Simulation summary

gaseous MoCp2H, name: bis(cyclopentadienyl)hydridomolybdenum by ωB97M-V//ωB97X-D3(BJ) → Mo 4d AO contribution to the ionized MO (vertical ionization) 77 %, C 2p AO contribution to the ionized MO (vertical ionization) 22 %, r.m.s. radius of the orbital that loses an electron on vertical ionisation 1.6 Å
gaseous Mo(cod)(CO)4, name: tetracarbonyl(1,5-cyclooctadiene)molybdenum by ωB97M-V//ωB97X-D3(BJ) → Mo 4d AO contribution to the ionized MO (vertical ionization) 67 %, O 2p AO contribution to the ionized MO (vertical ionization) 16 %, C 2p AO contribution to the ionized MO (vertical ionization) 14 %, r.m.s. radius of the orbital that loses an electron on vertical ionisation 1.8 Å
gaseous MoOCl(NEtMe), name: chloro(ethylmethylamido)oxomolybdenum by ωB97M-V//ωB97X-D3(BJ) (remark: a ground state's spin is unsure; spin-contaminated) → Mo 4d AO contribution to the ionized MO (vertical ionization) 49 %, N 2p AO contribution to the ionized MO (vertical ionization) 24 %, Cl 3p AO contribution to the ionized MO (vertical ionization) 8 %, O 2p AO contribution to the ionized MO (vertical ionization) 7 %, H 1s AO contribution to the ionized MO (vertical ionization) 6 %, r.m.s. radius of the orbital that loses an electron on vertical ionisation 1.8 Å
gaseous MoO, name: molybdenum monoxide by ωB97M-V//ωB97X-D3(BJ) → Mo 4d AO contribution to the ionized MO (vertical ionization) 54 %, O 2p AO contribution to the ionized MO (vertical ionization) 33 %, proportion of the orbital vacated on vertical ionisation lying outside the occupied shells of the free atoms 13 %, r.m.s. radius of the orbital that loses an electron on vertical ionisation 1.5 Å
gaseous MoCl3(NMe2), name: trichloro(dimethylamido)molybdenum by ωB97M-V//ωB97X-D3(BJ) → Mo 4d AO contribution to the ionized MO (vertical ionization) 58 %, Cl 3p AO contribution to the ionized MO (vertical ionization) 30 %, N 2p AO contribution to the ionized MO (vertical ionization) 7 %, r.m.s. radius of the orbital that loses an electron on vertical ionisation 1.8 Å
gaseous Mo(CO)5(PMe3), name: pentacarbonyl(trimethylphosphine)molybdenum by ωB97M-V//ωB97X-D3(BJ) → Mo 4d AO contribution to the ionized MO (vertical ionization) 67 %, O 2p AO contribution to the ionized MO (vertical ionization) 17 %, C 2p AO contribution to the ionized MO (vertical ionization) 14 %, r.m.s. radius of the orbital that loses an electron on vertical ionisation 1.9 Å
gaseous MoH3, name: molybdenum trihydride by ωB97M-V//ωB97X-D3(BJ) → Mo 4d AO contribution to the ionized MO (vertical ionization) 80 %, Mo 5s AO contribution to the ionized MO (vertical ionization) 14 %, r.m.s. radius of the orbital that loses an electron on vertical ionisation 1.3 Å
gaseous MoOCl3, name: trichlorooxomolybdenum by ωB97M-V//ωB97X-D3(BJ) → Mo 4d AO contribution to the ionized MO (vertical ionization) 58 %, Cl 3p AO contribution to the ionized MO (vertical ionization) 35 %, r.m.s. radius of the orbital that loses an electron on vertical ionisation 1.7 Å
gaseous MoSF3, name: trifluorosulfidomolybdenum by ωB97M-V//ωB97X-D3(BJ) → Mo 4d AO contribution to the ionized MO (vertical ionization) 57 %, S 3p AO contribution to the ionized MO (vertical ionization) 22 %, F 2p AO contribution to the ionized MO (vertical ionization) 16 %, proportion of the orbital vacated on vertical ionisation lying outside the occupied shells of the free atoms 4 %, r.m.s. radius of the orbital that loses an electron on vertical ionisation 1.5 Å
gaseous MoCl(OMe), name: chloro(methoxo)molybdenum by ωB97M-V//ωB97X-D3(BJ) → Mo 4d AO contribution to the ionized MO (vertical ionization) 51 %, Mo 5s AO contribution to the ionized MO (vertical ionization) 23 %, O 2p AO contribution to the ionized MO (vertical ionization) 13 %, Cl 3p AO contribution to the ionized MO (vertical ionization) 6 %, proportion of the orbital vacated on vertical ionisation lying outside the occupied shells of the free atoms 6 %, r.m.s. radius of the orbital that loses an electron on vertical ionisation 1.6 Å
gaseous Mo(C2H4)(CO)2, name: dicarbonyl(ethylene)molybdenum by ωB97M-V//ωB97X-D3(BJ) → Mo 4d AO contribution to the ionized MO (vertical ionization) 73 %, O 2p AO contribution to the ionized MO (vertical ionization) 12 %, C 2p AO contribution to the ionized MO (vertical ionization) 10 %, r.m.s. radius of the orbital that loses an electron on vertical ionisation 1.6 Å
gaseous MoCp2Cl2, name: dichlorobis(cyclopentadienyl)molybdenum by ωB97M-V//ωB97X-D3(BJ) → Mo 4d AO contribution to the ionized MO (vertical ionization) 67 %, Cl 3p AO contribution to the ionized MO (vertical ionization) 15 %, C 2p AO contribution to the ionized MO (vertical ionization) 15 %, r.m.s. radius of the orbital that loses an electron on vertical ionisation 1.7 Å
gaseous MoCl2, name: molybdenum dichloride by ωB97M-V//ωB97X-D3(BJ) → Mo 4d AO contribution to the ionized MO (vertical ionization) 62 %, Cl 3p AO contribution to the ionized MO (vertical ionization) 24 %, Mo 5s AO contribution to the ionized MO (vertical ionization) 11 %, r.m.s. radius of the orbital that loses an electron on vertical ionisation 1.6 Å